Task: estimate the PET-MAD-S 1.6 (machine-learned potential) result for ordered Al0.5Ga1.5O3 (Cm) (+2% strain applied along the [001] axis).
Answer: energy difference ΔE with respect to the unstrained lattice 3.341 meV atom⁻¹ and uniaxial stress (+ tensile, − compressive) 5.295 GPa